r2SCAN on HSE06 geometries gives the Al_Ga–F_i pair in gallium(III) nitride (charge 0, spin 1/2, about Cs symmetry, nucleus: N with 4 Ga at 1.92 to 1.96 Å, 2.79 Å from the atom with the most spin, mean of 2 alike) (remark: this charge is never the stable one; in a test radical the isotropic part was over 25% off the all-electron value) an isotropic ¹⁴N hfcc of 2.32 MHz and a ¹⁴N dipolar HFCC A_dip (A∥ = A_iso + 2A_dip) of 1.24 MHz.